Al₄InAsSbP₃ (space group Cm, monoclinic) / HSE / energy of mixing ΔE_mix (reference states: InAl₄AsSb₄ and InAl₄AsP₄, both in space group Imm2) 31.72 meV per atom